## YScIn4N6 (C2/m)
PET-MAD-S 1.6 (machine-learned potential) results
volume per atom: 12.7 Å^3/atom

## Ti5In (Cmmm)
DFT-r2SCAN results
volume per atom: 17.8 Å^3/atom

## Nb4Si4Bi3Sb (I4mm)
DFT-r2SCAN results
volume per atom: 19.2 Å^3/atom

## BaAlGaSe4 (Ama2)
PET-MAD-S 1.6 (machine-learned potential) results
volume per atom: 29.3 Å^3/atom